Simulation summary

According to r2SCAN+U, FePO4·H2O (C2/c, monoclinic) has a density of 3.19 g/cm³.
At the DFT-r2SCAN level, the copper indium molybdenum oxide CuInMo2O8 (C2/m, monoclinic) shows a density of 4.35 g/cm³, an energy above competing phases of 36 meV/atom and a cohesive energy of 5.18 eV/atom.
At the DFT-r2SCAN level, the cesium rhodium oxide Cs4RhO4 (I4/m, tetragonal) shows a density of 5.22 g/cm³, an energy above competing phases of 7 meV/atom and a cohesive energy of 3.44 eV/atom.
At the r2SCAN+rVV10 level, the manganese chromium selenide MnCr2Se4 (Fd-3m, cubic) shows a density of 5.28 g/cm³, an energy above competing phases of -29 meV/atom and a cohesive energy of 4.00 eV/atom.
At the DFT-r2SCAN level, Ti3BC (R-3m) shows a density of 4.47 g/cm³, a cohesive energy of 6.31 eV/atom and a states at Fermi level of 0.68 per eV per atom.
At the DFT-r2SCAN level, the cadmium gallium sulfide CdGa2S4 (P-42c, tetragonal) shows a density of 4.02 g/cm³ and a cohesive energy of 3.49 eV/atom. Experimentally, CdGa2S4 (defect chalcopyrite, I-4) has a density of 4.03 g/cm³.
According to r2SCAN+rVV10, the cesium manganese telluride Cs2MnTe2 (Ibam, orthorhombic) has a density of 4.47 g/cm³, an energy above competing phases of -33 meV/atom and a cohesive energy of 3.12 eV/atom.
According to r2SCAN+rVV10, the thallium aluminum chromium fluoride TlAlCrF7 (Cmcm, orthorhombic) has a density of 4.93 g/cm³ and a cohesive energy of 4.81 eV/atom.
At the r2SCAN+rVV10 level, the potassium cadmium phosphide KCd4P3 (R-3m, rhombohedral) shows a density of 5.02 g/cm³, an energy above competing phases of -32 meV/atom and a cohesive energy of 2.40 eV/atom.
At the r2SCAN+rVV10 level, CdI2-type MgI2 shows a density of 4.49 g/cm³, an energy above competing phases of -654 meV/atom and a cohesive energy of 2.80 eV/atom. As measured, it has a density of 4.43 g/cm³ (298 K) and a cohesive energy of 174.3 kcal/mol, or 2.519 eV per atom (298 K).
According to rev-vdW-DF2, the zirconium beryllium telluride Zr2Be2Te (R-3m, rhombohedral) has a density of 6.16 g/cm³ and a states at Fermi level of 0.407 per eV per atom.
According to r2SCAN+rVV10, the potassium sodium barium antimonide KNa4BaSb3 (P4/mmm, tetragonal) has a density of 3.82 g/cm³ and a cohesive energy of 2.46 eV/atom.
At the DFT-PBE level, the nickel iron titanium oxide NiFe2TiO6 (R3, rhombohedral) shows a density of 5.11 g/cm³, an energy above competing phases of 88 meV/atom and a cohesive energy of 5.49 eV/atom.
According to r2SCAN+rVV10, ordered Cs0.2Na0.8Cl (Pmmn, orthorhombic) has a density of 2.66 g/cm³, an energy above competing phases of 58 meV/atom and a cohesive energy of 3.31 eV/atom.
At the DFT-r2SCAN level, MgZnS2 (I-42d) shows a density of 3.03 g/cm³, an energy above competing phases of 26 meV/atom and a cohesive energy of 3.58 eV/atom.
According to r2SCAN+rVV10, the thallium scandium zirconium sulfide TlScZrS6 (C2/m, monoclinic) has a density of 4.49 g/cm³ and a cohesive energy of 4.77 eV/atom.